oxygen vacancy near the HfO₂/GaAs(110) interface, d = 0.0 Å from interface 1 on the GaAs side, upper GaAs (110) face contacting HfO₂, 1×Ga + 1×Hf coordination; TASK (remark: one site in one model; shallow levels aren't counted); most stable defect charge state with the Fermi energy at the valence-band maximum of GaAs 0.00 e; stable defect charge state at EF = EC of GaAs -2 e